Simulation summary

Calculations on Sb_{Mo} (site 3 of 4) in triclinic TaMo4Se10 (P1) (1/8 substitution) with r²SCAN+D3(BJ) (remark: doubtful: it includes the strain energy of another functional's geometry) yield a substitutional energy of 3.58 eV. Calculations on In_{Ga} in trigonal GaAl5 (P-3m1) (1/4 substitution) with PBEsol+D3(BJ) (remark: doubtful: it includes the strain energy of another functional's geometry) yield a substitutional energy of 0.53 eV. Calculations on Nb_{Co} in L12 VCo3 (1/24 substitution) with r2SCAN yield a substitutional energy of 1.06 eV. With r2SCAN, we obtain for F_{N} (site 6 of 6) in monoclinic Hf4Zr3CN6 (Cm) (1/18 substitution) a substitutional energy of 0.52 eV. Calculations on Ba_{La} in orthorhombic La2Pd4ZnAl3 (C222) (1/8 substitution) with PBEsol yield a substitutional energy of 0.95 eV. Calculations on P_{Pb} (3-fold site) in tetragonal Pb3O4 (1/12 substitution) with AM05 (remark: doubtful: it includes the strain energy of another functional's geometry) yield a substitutional energy of -0.86 eV. Calculations on Mo substituting for V in VRuGa (I4mm) (1 in 9) with r2SCAN yield a substitutional energy of 0.70 eV. With rev-vdW-DF2, we obtain for Cl_{N} (site 2 of 7) in monoclinic HfZr5TiN7 (Cm) (1/21 substitution) (remark: doubtful: it includes the strain energy of another functional's geometry) a substitutional energy of 2.89 eV. With PET-MAD-S 1.6 (machine-learned potential), we obtain for Ti_{Ta} (next to 6 Al and 6 Ta) in tetragonal Ta2Al (I4_1/amd) (1/16 substitution) a substitutional energy of -0.49 eV. With PBEsol, we obtain for Rh substituting for Co (next to 1 Fe, 4 Sb and 3 Sc) in ScFeCo2Sb2 (Pmn21) (1 in 8) a substitutional energy of -0.49 eV. Calculations on Zn_{Si} in tetragonal Ba3SiO5 (I4/mcm) (1/4 substitution) with r2SCAN yield a substitutional energy of 8.86 eV. Calculations on C_{N} in trigonal Ti2N (P-3m1) (1/9 substitution) with PBEsol yield a substitutional energy of 2.20 eV. Calculations on Ni substituting for Ir (next to 3 Al and 6 Th) in ThIrAl (P31m) (1 in 9) with PBEsol yield a substitutional energy of 0.99 eV. Calculations on In_{Ge} (5-fold site) in tetragonal LaCoGe3 (I4mm) (1/15 substitution) with r2SCAN yield a substitutional energy of 0.67 eV. Calculations on In substituting for Al (next to 4 N) in Al5N4As (Cm) (1 in 15) with WC (remark: doubtful: it includes the strain energy of another functional's geometry) yield a substitutional energy of 3.03 eV. Calculations on Pt substituting for Ag in Ti2Pd3Ag (P4mm) (1 in 4) with r2SCAN yield a substitutional energy of -1.56 eV.